Computed values

Q: What does PBE0 give for Na2La2SbCl5 (I4/mmm)?
A: The theoretical energy gap is 1.13 eV.

Task: estimate the HSE12 result for ScCrW4 (Cm) (at 3 GPa).
Answer: theoretical energy gap 0.00 eV

Task: estimate the optB88-vdW result for Mg4Pd3In (P4/mmm) (-2.4% uniaxial strain along [001]).
Answer: theoretical energy gap 0.00 eV

Q: What does r2SCANh give for orthorhombic YAuOSe (Cmme, no. 67)?
A: The theoretical energy gap is 1.28 eV.